Simulation summary

- α-cristobalite SiO2(101) with 4.9 Si-CH3 per nm², etch step (*O)3Si(CH3) + HF(g) + H2O(g) → (*O)2SiF(CH3) + *OH + H2O(g) (HF breaking the Si-O back bond, with H2O as the proton's relay), 1.63 nm² supercell: HSE06-D3(BJ)//r²SCAN+rVV10 with a CCSD(T) cluster correction (remark: not checked against measurements) ΔE_ads of the co-adsorbed reactant pair (negative if favorable) -0.78 eV, net energy change from isolated reactants to isolated products 0.65 eV, energy of the adsorbed products relative to the separated reactants 0.51 eV
- β-Si3N4(0001) with 6.0 NH2 and 6.0 NH per nm², etch step (*N)2(*NH)Si(OCH3) + HF(g) + H2O(g) → (*N)2(*NH)SiF + CH3OH(g) + H2O(g) (HF replacing OCH3, with H2O as the proton's relay), 1.50 nm² cell: HSE06-D3(BJ)//r²SCAN+rVV10 with a ωB97M-V cluster correction (remark: not checked against measurements; a proton is already shared or passed in the adsorbed state) ΔE_ads of the co-adsorbed reactant pair (negative if favorable) -1.23 eV
- Ge(111) surface with each topmost Ge atom bonded to one H atom, etch step (*Ge)GeH(OH)2 + HF(g) + H2O(g) → *GeH + GeHF(OH)2(g) + H2O(g) (HF breaking the last Ge-Ge back bond, with H2O as the proton's relay), 1.25 nm² supercell: rev-vdW-DF2//r²SCAN+rVV10 (remark: not checked against measurements) ΔE_ads of the co-adsorbed reactant pair (negative if favorable) -1.12 eV, net energy change from isolated reactants to isolated products 0.00 eV, energy of the adsorbed products relative to the separated reactants -0.51 eV, combined desorption energy of the two volatile products 0.51 eV
- Si(100)-(2×1), with one H on each dimer atom, etch step (*Si)2(*SiH)SiF + HF(g) + H2O(g) → (*Si)(*SiH)SiF2 + *SiH + H2O(g) (HF breaking the Si-Si back bond, with H2O as the proton's relay; doped with P; P in place of a subsurface Si, two bonds from the site), 1.18 nm² cell: rev-vdW-DF2//r²SCAN+rVV10 (remark: not checked against measurements; a state is metallic, and so sensitive to the k-mesh) ΔE_ads of the co-adsorbed reactant pair (negative if favorable) -0.86 eV, reaction energy from separated reactants to separated products at the most favorable site found -0.74 eV